Q: What does r2SCAN+rVV10 give for TiBr₄(ads) on surface-fluorinated α-phase Al₂O₃(0001) with 15.3 bridging F per 100 Å² (not dissociated, surface concentration 0.73E14 cm-2)?
A: The substrate deformation energy E_def,sub is 0.00 eV, the energy cost of distorting the adsorbate from its free geometry to its adsorbed geometry is 0.00 eV, the E_int between the deformed adsorbate and surface is -0.38 eV, the adsorption energy contribution from nonlocal vdW correlation is -0.31 eV, the zero-point energy change upon adsorption (ΔZPE) is 0.01 eV and the maximum harmonic frequency of the adsorbate is 397 cm⁻¹.

Task: estimate the optB88-vdW//rev-vdW-DF2 result for the reaction SiCl3I* → SiCl3* + I* on Ni/Si-terminated NiSi(111) (remark: not checked against measurements).
Answer: energy of reaction with all species adsorbed separately -1.65 eV

Task: estimate the LAK on r2SCAN geometries result for an O atom (bonded to 2 Ga and 2 Zn; 3.80 Å from the defect) at an O vacancy (charge 0; the missing O was bonded to 1 In, 2 Ga and 1 Zn; nearest metals Ga at 1.5 Å, Ga at 1.7 Å, Zn at 2.2 Å, In at 2.4 Å and Ga at 3.5 Å) in am-InGaZnO₄ (remark: such values missed their lab check; a learned potential made the glass).
Answer: ¹⁷O NMR quadrupolar coupling parameter C_Q -3.08 MHz

Task: estimate the r2SCAN ΔSCF on r2SCAN+rVV10 geometries result for a C atom (in C2H5Zn; bonded to 3 H and C) of reacted ZnEt2 (split into C2H5Zn (on N and Si) and C2H5 (on Si)) on bare β-Si3N4(0001) (coverage 0.67 per nm²) (remark: not checked against measurements; the surface is metastable, as it has a lower form; other products may be lower).
Answer: core-level C 1s binding-energy shift (relative to C bonded to 3 H and C in gaseous ZnEt2) -0.09 eV, initial-state part of the C 1s shift (relative to C bonded to 3 H and C in gaseous ZnEt2) 1.13 eV and final-state (screening) part of the C 1s shift (relative to C bonded to 3 H and C in gaseous ZnEt2) -1.22 eV